First-principles data

DFT-r2SCAN run on amorphous In-Ga oxide (In:Ga = 1:1), O atom (bonded to 2 In and 1 Ga at 1.83 to 2.13 Å), defect-free, quenched sample 6 (remark: such values missed their lab check; a learned potential made the glass) finished: quadrupole coupling C_Q of ¹⁷O = 4.26 MHz, field-gradient asymmetry η = 0.42
DFT-r2SCAN run on S diffusion along the Rh(111)/O-terminated α-quartz SiO2(0001) coincidence interface, matched at 13:4 surface cells, rotated by 13.9°, SiO2 strained by -1.5% and -1.5% (remark: this method missed its lab check; an idealized interface) finished: segregation energy from its most stable site in bulk Rh (negative if bound) = -1.96 eV
BEEF-vdW on rev-vdW-DF2 geometries run on bare SnO2(110) in the rutile structure, ordered monolayer of the phosphonic acid C12H11O3P (R-PO(OH)2 → RPO3H* + H*, R = biphenyl-4-yl, H* on a surface anion), 3.11 molecules per nm², 2 per cell (remark: not checked against measurements; sensitive to the slab's thickness; a proton has passed between the heads, so the equation gives their average form) finished: reaction energy per molecule (from the uncoated surface and the gas, negative if favourable) = -3.22 eV
PBEsol on HSE06 geometries run on β-Ga2O3, complex formed by beryllium substituting for gallium and aluminum substituting for gallium, charge 0, spin 1/2, on the Ga site with 4 O at a mean 1.84 Å and the Ga site with 6 O at a mean 2.00 Å, about C1 symmetry, nucleus: Ga with 6 O at 1.92 to 2.08 Å, 2.08 Å from the atom with the most spin, the lower in isotropic coupling's size of 2 such finished: quadrupole coupling eQVzz/h of ⁶⁹Ga = 15.9 MHz, net spin on the atom (in its Voronoi cell) = -0.006 electrons
DFT-r2SCAN run on tetragonal PbTiO3, niobium substituting for lead (remark: the spin is unsure) finished: unpaired electrons (charge +3) = 0.0, unpaired electrons (charge +2) = 1, local moment on the Nb atom (charge +2, in its PAW sphere) = 0.77 μB
r²SCAN on HSE06 geometries run on wurtzite AlN (P6_3mc, No. 186), manganese substituting for aluminum, charge 0, spin 2, about C3v symmetry, nucleus: N with 1 Mn at 1.91 Å and 3 Al at 1.91 Å, 1.91 Å from the atom with the most spin finished: quadrupole coupling eQVzz/h of ¹⁴N = 1.79 MHz, net spin on the atom (in its Voronoi cell) = -0.045 electrons
DFT-PBEsol run on BaTiO3-based perovskite alloy with 1 La on the Ba sublattice and 1 Ga on the Ti sublattice per 8 formula units, one quasi-random cell, stress-free, space group R3m, pseudocubic axes a ≤ b ≤ c, single domain at 0 K and fixed strain (remark: the same calculation in r2SCAN+rVV10 missed its lab check; seems to include a switch that may be irreversible; the cell is polar, so this may be a frozen ferroelectric's response) finished: permittivity between fields of ±1 MV/cm (along c) = 230, polarization induced by 1 MV/cm (along c, in the stiffer sense) = 5.74 μC/cm², energy density stored at 1 MV/cm (along c, in the stiffer sense) = 2.67 J/cm³, polarization induced by 1 MV/cm (along c, in the softer sense) = 34.89 μC/cm², energy density stored at 1 MV/cm (along c, in the softer sense) = 6.91 J/cm³
PBEsol on HSE06 geometries run on zincblende GaAs, complex formed by oxygen substituting for arsenic and arsenic on the gallium site, charge 0, spin 1/2, about C3v symmetry (remark: this charge is never the stable one; the cell is far too small for this state) finished: net spin on all the As atoms = 0.46 electrons, net spin on all the Ga atoms = 0.50 electrons, net spin on all the O atoms = 0.04 electrons
RPBE//rev-vdW-DF2 run on WO2Cl2 on the Si-terminated tetragonal WSi2(112) surface at an initial O coverage of 12.9 atoms/nm², 1.24 nm² cell (remark: the same calculation in rev-vdW-DF2 missed its lab check on clean surfaces; the surface itself rearranges; an adsorbed state may be short-lived; it may split as it lands; may include a further rebuilding of the surface; it binds differently on the clean surface) finished: change in adsorption energy from the clean surface (positive if weaker) = 1.35 eV
DFT (LDA) run on monolayer Ga2S3 in the α-In2Se3 structure, in a form with sixfold metals and the middle anion off-centre, on its own relaxed lattice (remark: not checked against measurements) finished: energy relative to the polar form = 118.28 meV per 5-atom cell
r²SCAN on r²SCAN+rVV10 geometries run on fluorinated monoclinic HfO2(-111), with 18.3 F per nm², surface Hf atom (bonded to 4 F and 4 O; 2.2 Å below the adsorbate-free surface's top heavy atom) beside intact adsorbed PH3, coverage 0.76 per nm² (remark: the surface is metastable, as it has a lower form; a bond of the surface opens) finished: Bader charge of Hf (ground state) = 2.73 e, Bader charge of Hf (with the core hole, counting its charge) = 2.92 e
r²SCAN+rVV10 run on amorphous-phase TiO2, reaction Ti-O + H2S → Ti-SH + H-O of one molecule with one Ti-O bond, at one 2.08 Å bond picked for a low transition state and for a low product, with the attacked Ti bonded to 5 O, and the leaving O to 2 Ti at an angle of 143° to the bond (remark: barely checked against measurements; a learned potential made the glass; other bonds change too; probably about 0.2 eV too low, to judge by coupled cluster on molecules; the search is unsure in glasses with a metal; includes the molecule's move from another atom, where it may react more easily; the attacked bond doesn't fully break) finished: activation barrier (from the molecule's lowest state beside the bond) = 0.41 eV
r²SCAN with half a core hole run on In-Ga-Zn oxide (amorphous, 2:1:2 metal atomic ratio), O atom (neighbours Ga at 1.87 Å (which has 4 O), In at 2.06 Å (4 O), In at 2.09 Å (5 O)), defect-free, quenched sample 7, 1 eV broadening, energy scale calibrated to ZnO's measured peak (remark: not checked against measurements; a learned potential made the glass) finished: peak cross-section of the O K-edge absorption (1st of 2 peaks) = 0.81 Mb, peak cross-section of the O K-edge absorption (2nd of 2 peaks) = 1.14 Mb
r²SCAN+rVV10 run on a 2-atom Bi cluster on bare MgO(100), lowest form found, unreacted with the surface (remark: this method missed its lab check) finished: binding energy per atom against isolated adatoms (positive if bound) = 1.05 eV, energy to detach one atom as an isolated adatom = 2.10 eV, binding energy per atom against free atoms (positive if bound) = 1.45 eV
DFT-r2SCAN run on interstitial fluorine at the coincidence-lattice interface between Si-terminated NiSi2(111) and Si-terminated 3C-SiC(111), one solute atom per 1.13 nm², matched at 9:13 surface cells, rotated by 13.9°, SiC strained by 2.9% and 2.9% (remark: this method missed its lab check; an idealized interface, with no sites tried inside the SiC; the conductor would break within itself first; includes a transfer of charge that parted faces wouldn't have) finished: Rice-Wang change in the work of separation per solute atom (negative if embrittling) (solute on the SiC fracture surface) = -3.13 eV, change in the work of separation per area (solute on the SiC fracture surface) = -0.44 J/m²
transition-state theory on r²SCAN+rVV10 with RPBE's prefactor run on single Mo adatom at an A step (with a square microfacet) of fcc Co(111) (remark: this method missed its lab check on barriers; the adatom is metastable, as it's lower once it enters or rearranges the surface; functionals disagree on its spin) finished: rate per path of descending the step by a hop (25 °C) = 120 s⁻¹, rate per path of descending the step by a hop (100 °C) = 16000 s⁻¹, rate per path of descending the step by a hop (250 °C) = 4.3e+06 s⁻¹, rate per path of descending the step by a hop (400 °C) = 9.6e+07 s⁻¹
harmonic transition-state theory on rev-vdW-DF2 run on the reaction Mo(CH2CHCH2)4* → Mo(CH2CHCH2)3* + CH2CHCH2* on Mo(110) precovered with 9.1 NH per nm², 1.75 nm² cell (remark: this method missed its lab check on clean surfaces' barriers; the layer rearranges into a higher form than its reference, and a lower one may exist; the layer has a lower arrangement that the search missed; may be too fast, as any rise to the separated fragments isn't counted) finished: log10 of the forward rate constant in s⁻¹ (200 °C) = 6.7, log10 of the forward rate constant in s⁻¹ (300 °C) = 7.9, log10 of the forward rate constant in s⁻¹ (400 °C) = 8.8
r²SCAN+rVV10 run on free-standing (001) slab of monoclinic (P21/c) ZrO2 with 6 cation layers, 2×1 cell, bare, doped with 1 Ca for Zr and 1 O vacancy per 54 Å² cell, dopants in the second cation layer (remark: not checked against measurements; includes a move of the O vacancy to the surface; the k-mesh can miss a band edge) finished: ionisation energy (face near the dopants) = 6.95 eV, ionisation energy (far face) = 8.11 eV, electron affinity (face near the dopants) = 2.75 eV, electron affinity (far face) = 3.91 eV, calculated band gap (counting any surface states) = 4.20 eV
DFT-r2SCAN run on amorphous In-Ga-Zn oxide (In:Ga:Zn = 1:2:1), O atom (bonded to 1 In, 1 Ga and 1 Zn; 2.85 Å from the defect) at an O vacancy (charge 0; the missing O was bonded to 1 In and 2 Ga; nearest metals Ga at 1.5 Å, Ga at 1.6 Å, In at 2.3 Å, Zn at 2.9 Å and Zn at 2.9 Å) (remark: such values missed their lab check; a learned potential made the glass; the sign means little, as η is near 1) finished: quadrupole coupling C_Q of ¹⁷O = 4.55 MHz, field-gradient asymmetry η = 0.95
r²SCAN+rVV10 run on amorphous SiO2 with a surface OH density of 4.1 nm⁻², band of the bend of CH bonded to two C and Hf (mixed with the C-C stretch of CH bonded to two C and Hf; the 3rd highest in wavenumber of 6 such; 2 modes per cell) at the reacting site before the step O-H* + (O)2Hf(C5H5)(NMe2)* → (O)3Hf(C5H5)* + HNMe2 (earlier: HfCp(NMe2)3 binds at O-H and loses NMe2 as HNMe2, then the grafted group loses NMe2 as HNMe2 to another O-H), 1.5 nm² cell (remark: not checked against measurements; one small patch, and a learned potential made the glass) finished: infrared intensity (per cell, field normal to the surface) = 0.8 km/mol
harmonic transition-state theory on rev-vdW-DF2 run on CH3CH2OH* → CH3CH2O* + H* on Ru(0001) already carrying 2.9 × 10¹⁴ PF3/cm², 1.02 nm² cell (remark: this method missed its lab check on clean surfaces' barriers) finished: log10 of the forward rate constant in s⁻¹ (200 °C) = 6.9, log10 of the forward rate constant in s⁻¹ (300 °C) = 8.0, log10 of the forward rate constant in s⁻¹ (400 °C) = 8.8, log10 of the backward rate constant in s⁻¹ (300 °C, per site at unit coverages) = 2.2
r²SCAN with HSE06 band edges run on rhombohedral LaAlO3 (R-3c, No. 167), nitrogen interstitial, in the growth that favours it most, with chemical potentials relative to the elements of -1.03 eV for N (remark: a lower state may be missing; not checked against measurements) finished: formation energy with Fermi level in mid gap = 6.87 eV
HSE06 on r²SCAN geometries run on In-Ga-Zn oxide (amorphous, 1:3:2 metal atomic ratio), O atom (bonded to 1 In and 2 Ga at 1.86 to 2.21 Å), defect-free, quenched sample 8 (remark: such values missed their lab check; a learned potential made the glass) finished: quadrupole coupling C_Q of ¹⁷O = 3.98 MHz
DFT-HSE06 run on c-BN, boron on the nitrogen site, net spin 1 μB at charge -1 and 0 μB at charge -2 (remark: the carrier changes its orbital on the way; such barriers missed their lab check, and real ones can be far lower) finished: classical capture barrier from the configuration-coordinate curves (electron capture at charge -1) = 0.45 eV, Marcus capture barrier (electron capture at charge -1) = 0.46 eV
rev-vdW-DF2 run on N(CH3)2 on Al/Rh-terminated RhAl(110) at an initial Al adatom coverage of 11.9 × 10¹⁴ cm⁻², 1.01 nm² cell (remark: this method missed its lab check on clean surfaces) finished: formation energy (against CH4(g), NH3(g) and H2(g)) = 0.38 eV, change in adsorption energy from the clean surface (positive if weaker) = -0.97 eV
ωB97M-V/SMD//B3LYP-D4 run on the aqueous cleavage of the Si-H bond of Si(OSiH3)2(SiH3)-H (a cluster model of silicon's native oxide) by NH2O⁻, 3 further explicit waters, etchant at 1 mol/L, associative path (remark: this method missed its lab check) finished: electronic energy of the reactant complex relative to the separated reactants = -45.5 kJ/mol, electronic energy of the intermediate relative to the separated reactants (adduct) = -96.8 kJ/mol, electronic energy of the second transition state relative to the separated reactants (Si-H breaks and H transfer) = -26.4 kJ/mol, electronic energy of the product complex relative to the separated reactants = -156.7 kJ/mol
PBEsol on r²SCAN+rVV10 geometries run on (0001)-oriented wurtzite Zn0.67Mg0.33O between short-circuited aluminum-terminated NiAl(001) electrodes, 8 cation planes thick, ordered alloy with zigzag chains of the rarer cation, CsCl-type NiAl strained to fit the film, single domain (remark: the same calculation in HSE06 missed its lab check; an interface reacted; sensitive to the k-mesh; carriers spilled into the film in r2SCAN+rVV10, so barriers and fields reflect a pinned band edge, not the interface) finished: electron barrier (interface that the polarization points away from) = -0.61 eV, electron barrier (interface that the polarization points toward) = -0.31 eV, hole barrier (interface that the polarization points away from) = 2.22 eV, hole barrier (interface that the polarization points toward) = 1.93 eV
RPBE//rev-vdW-DF2 run on reaction 9/4 Pt(s) + O3(g) → 3/4 Pt3O4(s) (remark: not checked against measurements) finished: electronic reaction energy = -3.02 eV, reaction free energy with each gas at 1 bar (200 °C) = -1.95 eV, reaction free energy with each gas at 1 bar (300 °C) = -1.74 eV, reaction free energy with each gas at 1 bar (400 °C) = -1.54 eV
r²SCAN+rVV10 run on amorphous-phase Zr2Al2O7, reaction Al-O + H2 → Al-H + H-O of one molecule with one Al-O bond, at one 1.86 Å bond picked for a low transition state, with the attacked Al bonded to 5 O, and the leaving O to 2 Al and 2 Zr at angles of 90°, 132° and 140° to the bond (remark: this method missed its lab check on reaction energies; a learned potential made the glass; other bonds change too; the search is unsure in glasses with a metal) finished: reaction energy (from the free gas and the empty glass, negative if favourable) = 0.77 eV
DFT-PBEsol run on defect-free single crystal of face-centered cubic Cu, pulled normal to (001) at 0 K with the lateral lattice held and no shear, in its smallest cell, which allows no slip, tension positive finished: normal stress (at 0% strain) = 0.0 GPa, normal stress (at 3% strain) = 5.6 GPa, normal stress (at 6% strain) = 10.5 GPa, normal stress (at 9% strain) = 14.6 GPa, normal stress (at 12% strain) = 18.0 GPa, normal stress (at 15% strain) = 20.8 GPa
ωB97X-D3(BJ) run on gas-phase proton-transfer reaction GeH2(NH2)2 + NH3 → GeH(NH2)3 + H2 finished: Ge-H distance (reacting bond in the first reactant) = 1.55 Å, Ge-H Mayer bond order (reacting bond in the first reactant) = 0.93, Hirshfeld charge on the Ge in the first reactant = 0.40 e, H-N distance (reacting bond in the second reactant) = 1.01 Å, H-N Mayer bond order (reacting bond in the second reactant) = 1.00
r²SCAN on HSE06 geometries run on diamond cubic Si (Fd-3m, No. 227), complex formed by substitutional selenium and substitutional indium, charge 0, spin 1/2, about C3v symmetry, nucleus: In with 3 Si at 2.51 Å and 1 Se at 2.74 Å, part of the defect, 4.12 Å from the atom with the most spin (remark: probably depends on the cell's size) finished: net spin on the atom (in its Voronoi cell) = 0.016 electrons